| Formula | Symmetry | Method | Remark | Energy relative to the I41/amd phase [meV per atom] |
|---|---|---|---|---|
| orthorhombic YVO<sub>4</sub> (yttrium vanadium oxide) | Cmcm | HSE06 | doubtful: it includes the strain energy of another functional's geometry | 76.61 |
| rhombohedral SrSi<sub>2</sub> (strontium silicide) | R-3m | r2SCAN | - | 7.99 |